Crystal; Case; Functional; Remark; Quadrupole coupling C_Q of ¹¹⁵In [MHz]
amorphous InGaZnO4; "In atom (bonded to 5 O; 3.49 Å from the defect) at an O vacancy (charge +2; the missing O was bonded to 2 Ga and 1 Zn; nearest metals Zn at 1.6 Å, Ga at 2.3 Å, Ga at 2.3 Å, Ga at 2.6 Å and Ga at 3.2 Å)"; LAK on r2SCAN geometries; "such values missed their lab check, which had only other elements; a learned potential made the glass"; 145